{"compound": "Ta2Se3S2", "space_group": "C2/m, monoclinic", "method": "MACE-MPA-0 (machine-learned potential)", "remark": "doubtful: it includes the strain energy of another functional's geometry", "excess enthalpy over a mechanical mixture of C2/m Ta2S5 and C2/m Ta2Se5 [meV/atom]": 2.501}